Calculated properties

Q: What does revTPSS give for Nb6BiTe (Pm-3, cubic)?
A: The magnetic moment is 0.0 μB per atom.

Q: What does r2SCAN+rVV10 give for ZrIn2SiTe (P4/nmm)?
A: The formation energy is -0.5 eV per atom.

Task: estimate the r2SCAN+rVV10 result for ordered NaIn0.4Ga0.6O2 (P-1, triclinic).
Answer: magnetic moment 0.0 μB per atom

Task: estimate the r2SCAN result for a Co2CuTe(0001) slab (P-3m1, trigonal).
Answer: work function 4.4 eV

Q: What does HSE06 give for Cs2K2MgIn2As4 (Pccm, orthorhombic)?
A: The theoretical band gap is 1.5 eV.

Q: What does HSE06 give for ScTi3Sn7SbO16 (P2/m, monoclinic)?
A: The theoretical band gap is 1.9 eV.

Q: What does r2SCAN give for Ti2Nb3O7(PO4)3 (P2/c)?
A: The bulk modulus is 105 GPa.

Task: estimate the r2SCAN result for Ca3MgO4 (Pm-3m, cubic).
Answer: volume 13 Å³ per atom

Task: estimate the r2SCAN result for the (2-1-11) surface of Sc6Nb3C8 (P-31m).
Answer: work function 2.7 eV

Task: estimate the r2SCAN+rVV10 result for TiTaO4 (P2/m, monoclinic) (remark: the magnetic order is undecided).
Answer: largest atomic moment 0.64 μB and magnetisation 0.16 T

Q: What does r2SCAN+rVV10 give for Hg3In2As4Se12 (P-42c, tetragonal)?
A: The formation energy is -0.3 eV per atom.

Task: estimate the r2SCAN result for MgAl7Sb8 (F-43m, cubic).
Answer: magnetic moment 0.0 μB per atom

Task: estimate the r2SCAN result for Co3BeSi2P2 (R-3m).
Answer: density 5.52 g/cm³, energy above competing phases 150 meV/atom, cohesive energy 4.61 eV/atom and states at Fermi level 0.18 per eV per atom

Task: estimate the r2SCAN result for NaDyPd6O8 (Pm-3, cubic) (remark: 4f moments left out).
Answer: magnetic moment 0.0 μB per atom

Task: estimate the r2SCAN+rVV10 result for Cs2Cd6S7 (P-421m, tetragonal).
Answer: bulk modulus 41 GPa

Task: estimate the r2SCAN result for La2O2(SO4) (C2/c, monoclinic).
Answer: shear modulus 41 GPa and Young's modulus 110 GPa